First-principles data

At the an optimally tuned hybrid (PBE-based) level, cubic Rb2Ba2Te3 (I2_13) shows a tuned short-range Hartree–Fock exchange fraction of 40.8 % and a ⟨r²⟩ − ⟨r⟩² of the Wannier function used for tuning of 3.26 Å².
According to an optimally tuned hybrid (PBE-based), rhombohedral sodium metatantalate (NaTaO3) (R-3) has a tuned short-range Hartree–Fock exchange fraction of 26.0 % and a ⟨r²⟩ − ⟨r⟩² of the Wannier function used for tuning of 1.07 Å².
According to an optimally tuned hybrid (PBE-based), orthorhombic K2CdO2 (Pbcn) has a tuned short-range Hartree–Fock exchange fraction of 22.4 % and a ⟨r²⟩ − ⟨r⟩² of the Wannier function used for tuning of 1.31 Å².
According to an optimally tuned hybrid (PBE-based), orthorhombic Na2CuAlAs2 (Ibam) has a tuned short-range Hartree–Fock exchange fraction of 26.9 % and a ⟨r²⟩ − ⟨r⟩² of the Wannier function used for tuning of 3.44 Å².
At the an optimally tuned hybrid (PBE-based) level, CaHfO3 (R3c) shows a tuned short-range Hartree–Fock exchange fraction of 27.8 % and a ⟨r²⟩ − ⟨r⟩² of the Wannier function used for tuning of 1.13 Å².
At the an optimally tuned hybrid (PBE-based) level, tetragonal Ac2TeSeF2 (P4/nmm) shows a tuned short-range Hartree–Fock exchange fraction of 38.6 % and a ⟨r²⟩ − ⟨r⟩² of the Wannier function used for tuning of 3.85 Å².
At the an optimally tuned hybrid (PBE-based) level, tetragonal Ag2GaBS4 (I-4) shows a tuned short-range Hartree–Fock exchange fraction of 27.4 % and a ⟨r²⟩ − ⟨r⟩² of the Wannier function used for tuning of 2.07 Å².
According to an optimally tuned hybrid (PBE-based), cubic Cs2BiIO6 (Fm-3m) has a tuned short-range Hartree–Fock exchange fraction of 23.1 % and a ⟨r²⟩ − ⟨r⟩² of the Wannier function used for tuning of 0.99 Å².
According to an optimally tuned hybrid (PBE-based), monoclinic LuBiSe3 (C2/m) has a tuned short-range Hartree–Fock exchange fraction of 31.8 % and a ⟨r²⟩ − ⟨r⟩² of the Wannier function used for tuning of 2.47 Å².
According to an optimally tuned hybrid (PBE-based), orthorhombic TlBaO2Br (Cmcm) has a tuned short-range Hartree–Fock exchange fraction of 16.0 % and a ⟨r²⟩ − ⟨r⟩² of the Wannier function used for tuning of 1.47 Å².
According to an optimally tuned hybrid (PBE-based), tetragonal rubidium fluoroborate (RbBF4) (P4/n) has a tuned short-range Hartree–Fock exchange fraction of 48.6 % and a ⟨r²⟩ − ⟨r⟩² of the Wannier function used for tuning of 1.23 Å².
According to an optimally tuned hybrid (PBE-based), Th2N2S (P-3m1) has a tuned short-range Hartree–Fock exchange fraction of 13.8 % and a ⟨r²⟩ − ⟨r⟩² of the Wannier function used for tuning of 2.54 Å².
According to an optimally tuned hybrid (PBE-based), cubic RbK3S2 (Pn-3m) has a tuned short-range Hartree–Fock exchange fraction of 40.6 % and a ⟨r²⟩ − ⟨r⟩² of the Wannier function used for tuning of 2.48 Å².
At the an optimally tuned hybrid (PBE-based) level, monoclinic RbKNb2O6 (Cm) shows a tuned short-range Hartree–Fock exchange fraction of 21.7 % and a ⟨r²⟩ − ⟨r⟩² of the Wannier function used for tuning of 1.56 Å².
At the an optimally tuned hybrid (PBE-based) level, rhombohedral Hg3(AsO4)I (R3) shows a tuned short-range Hartree–Fock exchange fraction of 29.7 % and a ⟨r²⟩ − ⟨r⟩² of the Wannier function used for tuning of 2.75 Å².
At the an optimally tuned hybrid (PBE-based) level, I-copper tungsten sulfide shows a tuned short-range Hartree–Fock exchange fraction of 22.2 % and a ⟨r²⟩ − ⟨r⟩² of the Wannier function used for tuning of 2.34 Å².
At the an optimally tuned hybrid (PBE-based) level, orthorhombic In3AlN4 (Pmn2_1) shows a tuned short-range Hartree–Fock exchange fraction of 18.5 % and a ⟨r²⟩ − ⟨r⟩² of the Wannier function used for tuning of 2.05 Å².
At the an optimally tuned hybrid (PBE-based) level, IrSBr5 (P-1) shows a tuned short-range Hartree–Fock exchange fraction of 41.3 % and a ⟨r²⟩ − ⟨r⟩² of the Wannier function used for tuning of 1.70 Å².
According to an optimally tuned hybrid (PBE-based), indium monophosphide (InP) has a tuned short-range Hartree–Fock exchange fraction of 21.7 % and a ⟨r²⟩ − ⟨r⟩² of the Wannier function used for tuning of 3.44 Å².
According to an optimally tuned hybrid (PBE-based), cubic Ba2InSbO6 (Fm-3m) has a tuned short-range Hartree–Fock exchange fraction of 24.7 % and a ⟨r²⟩ − ⟨r⟩² of the Wannier function used for tuning of 1.26 Å².
At the an optimally tuned hybrid (PBE-based) level, cubic NaIn2AlF6 (Fm-3m) shows a tuned short-range Hartree–Fock exchange fraction of 60.2 % and a ⟨r²⟩ − ⟨r⟩² of the Wannier function used for tuning of 1.99 Å².
At the an optimally tuned hybrid (PBE-based) level, rhombohedral RbSbTe2 (R-3m) shows a tuned short-range Hartree–Fock exchange fraction of 21.3 % and a ⟨r²⟩ − ⟨r⟩² of the Wannier function used for tuning of 4.86 Å².
According to an optimally tuned hybrid (PBE-based), cubic tin(II) oxide (SnO) (P2_13) has a tuned short-range Hartree–Fock exchange fraction of 32.3 % and a ⟨r²⟩ − ⟨r⟩² of the Wannier function used for tuning of 2.53 Å².
According to an optimally tuned hybrid (PBE-based), monoclinic Hf2As4O13F2 (C2) has a tuned short-range Hartree–Fock exchange fraction of 32.1 % and a ⟨r²⟩ − ⟨r⟩² of the Wannier function used for tuning of 1.59 Å².
According to an optimally tuned hybrid (PBE-based), cubic cesium magnesium triiodide (CsMgI3) (Pm-3m) has a tuned short-range Hartree–Fock exchange fraction of 46.3 % and a ⟨r²⟩ − ⟨r⟩² of the Wannier function used for tuning of 2.58 Å².
According to an optimally tuned hybrid (PBE-based), triclinic Pb3TiO5 (P1) has a tuned short-range Hartree–Fock exchange fraction of 17.7 % and a ⟨r²⟩ − ⟨r⟩² of the Wannier function used for tuning of 3.56 Å².
According to an optimally tuned hybrid (PBE-based), monoclinic CaMgZnAs2 (P2/m) has a tuned short-range Hartree–Fock exchange fraction of 27.8 % and a ⟨r²⟩ − ⟨r⟩² of the Wannier function used for tuning of 3.27 Å².
At the an optimally tuned hybrid (PBE-based) level, Na2MoO4 (Fd-3m) shows a tuned short-range Hartree–Fock exchange fraction of 24.3 % and a ⟨r²⟩ − ⟨r⟩² of the Wannier function used for tuning of 1.06 Å².
According to an optimally tuned hybrid (PBE-based), monoclinic Sr2Sn(OH)8 (P2_1/c) has a tuned short-range Hartree–Fock exchange fraction of 35.5 % and a ⟨r²⟩ − ⟨r⟩² of the Wannier function used for tuning of 1.00 Å².
According to an optimally tuned hybrid (PBE-based), orthorhombic KBaSb (Pnma) has a tuned short-range Hartree–Fock exchange fraction of 29.9 % and a ⟨r²⟩ − ⟨r⟩² of the Wannier function used for tuning of 4.75 Å².
According to an optimally tuned hybrid (PBE-based), Ag2SrSiS4 (I-42m) has a tuned short-range Hartree–Fock exchange fraction of 30.0 % and a ⟨r²⟩ − ⟨r⟩² of the Wannier function used for tuning of 2.06 Å².
At the an optimally tuned hybrid (PBE-based) level, chalcopyrite-type zinc silicon diphosphide shows a tuned short-range Hartree–Fock exchange fraction of 23.6 % and a ⟨r²⟩ − ⟨r⟩² of the Wannier function used for tuning of 3.16 Å².